Simulation summary

We ran r²SCAN on Sr$_2$MnSbO$_6$ in I4/m and found that its largest atomic moment is 3.25 μB, its magnetisation is 0.37 T and its lead of parallel spins over the best other order is 7 meV per magnetic atom.
When Ti$_3$Sn$_7$O$_{20}$ in Cmmm is calculated with r2SCAN+rVV10, the bulk modulus is 221 GPa.